substitutional Cl at the O site in an amorphous HfO<sub>2</sub> stack between TiN(001) electrodes with 5.2 extra O/nm², interface #1, 9.6 Å from the electrode's outermost atomic layer, in amorphous HfO<sub>2</sub>, CN = 4 (Hf), 8.6×10¹³/cm² by LAK (remark: one site in one model; not checked against measurements) => formation energy at the metal gate Fermi level, chemical potentials from Cl<sub>2</sub> and O<sub>2</sub> molecules 4.49 eV